When Pt5B2 (C2/c) is calculated with r²SCAN, the interband part of Im ε(ω) at a photon energy of 3 eV is 12 and the interband part of Im ε(ω) at a photon energy of 5 eV is 9.1. We ran r²SCAN on Zr2Ni4GaAl (P-3m1) and found that its interband part of Im ε(ω) at a photon energy of 3 eV is 15 and its interband part of Im ε(ω) at a photon energy of 5 eV is 10.